At the HSE06 hybrid DFT level, K4Pa3TaN8 (R-3m, #166) shows a computed bandgap of 2.72 eV.

At the r2SCAN meta-GGA level, Sc2Ni4GaSi3 (P-4m2, #115) shows a Ga 4p orbital occupancy per atom of 2.5, an occupied Ga 4p band center relative to the Fermi level of -4.08 eV, a Si 3p orbital occupancy per atom of 3.1 and an occupied Si 3p band center relative to the Fermi level of -3.76 eV.

At the r2SCAN meta-GGA level, Mg3Cu4Al2 (C2/m, #12) shows a heat of formation of -0.23 eV atom⁻¹.

According to r2SCAN meta-GGA, Hf2ON2 (Cc) has a computed bandgap of 2.81 eV.